PtAgCuAl in Pmmm by DFT (r2SCAN) → a 3.592 Å, lattice constant b 3.868 Å, c lattice constant 4.147 Å, ρ_calc 11.34 g cm⁻³, ⟨dNN⟩ 2.639 Å
Zr3InN2 in P63/mmc by DFT (r2SCAN) → a 3.258 Å, c lattice constant 20.39 Å, ρ_calc 7.380 g cm⁻³, ⟨dNN⟩ 2.426 Å, minimum first-shell distance around Zr 2.286 Å, first-shell Zr bond distance (max.) 2.292 Å
Pd₅SnP in P4/mmm by DFT (r2SCAN) → a 3.962 Å, c lattice constant 6.980 Å, ρ_calc 10.34 g cm⁻³, ⟨dNN⟩ 2.534 Å
Li₄H₁₆As₃PC₄O₁₂ in P1 by r2SCAN+D3(BJ) → a 4.599 Å, lattice constant b 9.423 Å, c lattice constant 9.460 Å, ρ_calc 2.200 g cm⁻³, ⟨dNN⟩ 1.309 Å, minimum first-shell distance around Li 1.881 Å